First-principles data

gas-phase abstraction ScCp2Cl + GeH3 → ScCp2 + GeH3Cl | collision-limit rate theory on r2SCAN-D4//ωB97X-D3(BJ) (remark: not checked against measurements; no saddle was found, and the real rate may be far lower) | upper-bound log₁₀[k∞(100 °C)/(cm³ molec⁻¹ s⁻¹)] -21.6 | upper-bound log₁₀[k∞(200 °C)/(cm³ molec⁻¹ s⁻¹)] -19.0 | upper-bound log₁₀[k∞(300 °C)/(cm³ molec⁻¹ s⁻¹)] -17.4 | upper-bound log₁₀[k∞(400 °C)/(cm³ molec⁻¹ s⁻¹)] -16.2
O3 adsorbed on Rh(111) precovered with 3.0 PF3 per nm², 1.01 nm² cell | r2SCAN+rVV10//rev-vdW-DF2 (remark: the same calculation in rev-vdW-DF2 missed its lab check on clean surfaces; an adsorbed state may be short-lived; only a state on top of the layer, and a chemisorbed one may have been missed; it may split as it lands; the slab's lower magnetic state isn't used) | Ead (negative = bound) -0.19 eV
(101)-oriented alpha-cristobalite SiO₂ with a silanol number of 4.9 OH/nm2 (all single silanols), reaction O-BCl2* + H2O2 → O-BCl(OOH)* + HCl (co-reactant's ligand exchange; following O-H* + BCl3 → O-BCl2* + HCl; the grafted B is bonded to one O of the surface), cell area 1.63 nm² | r2SCAN+rVV10 (remark: not checked against measurements) | energy change on reactant adsorption (adsorbed minus separated) -0.89 eV | final-state energy with the by-product desorbed, referenced to the isolated reactants -0.46 eV | overall reaction energy at the most favourable site found (isolated reactants → isolated products) -0.74 eV | ΔE_rxn from separated reactants to products still adsorbed on the surface -0.98 eV | gaseous product desorption energy 0.52 eV
the reaction Ti(CH3)2Cp2* → Ti(cyclo[CCHCHCHCH])(CH3)2(Cp)* + H* on Si-terminated C54-TiSi2(111) precovered with 7.7 CH3 per nm², 1.82 nm² cell | harmonic transition-state theory on RPBE//rev-vdW-DF2 (remark: the surface itself rearranges; may be too fast, as any rise to the separated fragments isn't counted; the reactant is unbound in this method, so this means little) | log10 kf(200 °C) in s⁻¹ -25.7 | log10 kf(300 °C) in s⁻¹ -19.1 | log10 kf(400 °C) in s⁻¹ -14.4